We ran LDA against the same structure on tetragonal lithium fluoride in P42/mnm (compare: structure) and found that its LDA energy above the lower-energy polymorph in the trial report is 60 meV per atom.